PBE+D3(BJ) predicts that trigonal Ta2Se3S (P3m1, trigonal) has a lattice constant a of 3.409 Å, a lattice constant c of 12.13 Å, a density of 8.579 g/cm³, a mean distance to the nearest neighbour of 2.553 Å and a mean distance from Se to its 3 nearest neighbours of 2.593 Å.
DFT-PBEsol gives neutral antisite Mg on the vanadium sublattice in monoclinic MgV2O6 (C2/m, monoclinic) (27-atom cell, from the pure elements) a defect formation energy of 4.81 eV.